compound	symmetry	system	theory	remark	result
interstitially incorporated Zn in amorphous Cu50Ta50	-	relaxed from the largest voids, mean over sites	DFT (r2SCAN)	a learned potential made the glass	net atomic charge of Zn at its resting site from Bader analysis -0.20 e; Zn Bader volume at the local minimum 13.1 Å^3; local moment on the Zn atom at its resting site 0 Bohr magnetons; equilibrium distance between Zn and the closest atom 2.34 Å
hydroxylated wurtzite ZnO(0001), with 5.6 bridging OH per nm²	-	surface Zn atom (bonded to 4 O, and to F of the adsorbate; 1.0 Å below the adsorbate-free surface's top heavy atom) beside reacted NF3 (split into NO (with O from the slab, on O) and 3 × F (on Zn)), coverage 0.92 per nm²	r2SCAN on r2SCAN+rVV10 geometries	the slab has an unscreened polarization field; other products may be lower	Bader charge on Zn in the ground state 1.39 e; net Bader charge of the core-ionized zinc atom, core-hole charge included 1.98 e
MoC	P-6m2, no. 187	vacancy-assisted Zn migration, on C's site, paired with a vacancy of C	DFT (r2SCAN)	-	Bader atomic charge of zinc in the transition-state configuration -0.34 e; magnetic moment of Zn at the transition state 0 Bohr magnetons; relaxation volume at the saddle point 12.0 Å^3; shortest Zn-Mo interatomic distance at the saddle point 2.31 Å; shortest Zn-C interatomic distance at the saddle point 2.83 Å
bare zinc-blende ZnS(110)	-	surface Zn atom (bonded to 3 S, and to N of the adsorbate; 0.2 Å below the adsorbate-free surface's top heavy atom) beside intact adsorbed aniline, coverage 0.82 per nm²	r2SCAN on r2SCAN+rVV10 geometries	-	Bader charge on Zn in the ground state 0.97 e; net Bader charge of the core-ionized zinc atom, core-hole charge included 1.47 e
an extra Zn atom in amorphous Ru37Ta37N26	-	relaxed from the largest voids, mean over sites	DFT (r2SCAN)	a learned potential made the glass	net atomic charge of Zn at its resting site from Bader analysis 0.22 e; Zn Bader volume at the local minimum 12.5 Å^3; local moment on the Zn atom at its resting site 0 Bohr magnetons; equilibrium distance between Zn and the closest atom 2.17 Å
pristine palladium (111) substrate	-	Zn atom (in C2H5Zn; bonded to C, and to 3 Pd of the surface) of the adsorbed product of the step ZnEt2 → ZnEt* + Et*, coverage 0.95 per nm²	r2SCAN on r2SCAN+rVV10 geometries	the product may have lower forms	Bader charge on Zn in the ground state 0.61 e; net Bader charge of the core-ionized zinc atom, core-hole charge included 0.99 e; adsorbate Bader electron gain in the core-hole state (overstates charge transfer) 0.70
TaN	P-62m	Zn migration by the interstitial mechanism	DFT (r2SCAN)	-	Bader atomic charge of zinc in the transition-state configuration 0.18 e; magnetic moment of Zn at the transition state 0 Bohr magnetons; relaxation volume at the saddle point 17.1 Å^3; shortest Zn-N interatomic distance at the saddle point 1.86 Å; shortest Zn-Ta interatomic distance at the saddle point 2.22 Å
Zn adatom on free-standing 1L 1H-WSe2 with one top-face Se atom exchanged for O	-	where it lands from above	r2SCAN+rVV10	-	Q_B(Zn) 0.15 e; m_Hirshfeld(Zn) 0.00 Bohr magnetons; total magnetic moment 0.0 Bohr magnetons; nearest-neighbour Zn–O distance 2.42 Å
zincblende ZnSe	-	vacancy–N defect pair (V_Se–N_Se), charge -1, atom: Zn with 1 N at 1.91 Å and 2 Se at 2.46 Å, 1.9 Å from the defect	DFT (r2SCAN)	-	ground-state Bader charge of Zn 0.88 e; Bader charge difference Δq of Zn (defective minus pristine crystal) 0.07 e
Nb2N	P-31m, no. 162	one added atom of zinc, having taken the site of one N, which it pushed off	DFT (r2SCAN)	-	net Bader charge of zinc -1.07 e; local magnetic moment on Zn 0 Bohr magnetons; V_rel 17.1 Å^3; shortest Zn-Nb interatomic distance 2.37 Å; shortest Zn-N interatomic distance 2.72 Å
Ni3Si	Pm-3m, no. 221	Zn-for-Ni substitution	DFT (r2SCAN)	-	net Bader charge of zinc 0.27 e; local magnetic moment on Zn 0 Bohr magnetons; V_rel 3.0 Å^3; shortest Zn-Ni interatomic distance 2.44 Å; shortest Zn-Si interatomic distance 2.57 Å
interstitially incorporated Zn in amorphous Ta40W35Si25	-	relaxed from the largest voids, mean over sites	DFT (r2SCAN)	a learned potential made the glass	Bader charge of Zn at the transition state of the easiest hop -0.46 e; volume of the Bader basin of Zn at the easiest hop's saddle 14.0 Å^3; μ(Zn) at the saddle point, lowest-barrier hop 0 Bohr magnetons; first-neighbor distance of Zn at the saddle of the hop with the lowest activation energy 2.29 Å